Simulation summary

At the r²SCAN level, a pair made of interstitial nitrogen and interstitial nitrogen in m-HfO2 (+4 charge state, C_i symmetry) shows a d_avg(N–O) for the second of two defect N atoms (2 O neighbors) of 1.415 Å, an interatomic distance d_N–O averaged over 2 O atoms adjacent to one member of the defect's N pair of 1.415 Å and a net spin magnetic moment of 0 μ_B. At the r2SCAN + transition-state theory with r2SCAN vibrations level, the aluminum vacancy defect on the (111)-oriented surface of CsCl-type OsAl terminated by Al atoms (non-reconstructed surface, lowest-γ termination) (remark: this method missed its lab check on pure metals' adatoms; its lowest form is Os vacancy plus Os on Al's site; this ideal face wouldn't be stable in equilibrium; uses lower magnetic states in which it wasn't relaxed) shows a log10[D_defect (cm²/s)] at T = 300 °C of -19.7. According to LAK ΔSCF on r2SCAN geometries, a Ga atom (neighbours O at 1.83, 1.85 and 1.93 Å; H at 1.55 Å; nearest metal Ga at 2.73 Å; 1.55 Å from the defect) at an O vacancy holding one H (charge +1; as H on metal; the missing O was bonded to 3 In and 1 Ga; nearest metals Ga at 1.9 Å, In at 2.5 Å, In at 2.5 Å, In at 2.6 Å and Ga at 3.3 Å) in low-density amorphous InGaZnO4 (5.53 g/cm³) (remark: not checked against measurements; a learned potential made the glass; without the cell's charged background, about 0.2 eV higher per unit of positive charge) has a gallium 2p core-level binding energy minus its mean value in the film without defects of 0.33 eV. According to rev-vdW-DF2, the reaction C6H6* → cyclo[CCHCHCHCHCH]* + H* on Mo/N-terminated β-Mo2N(001) (remark: this method missed its lab check) has an intrinsic activation energy of the surface step, from the adsorbed reactant of 1.15 eV and a transition-state energy relative to the gas-phase reactant of -1.40 eV.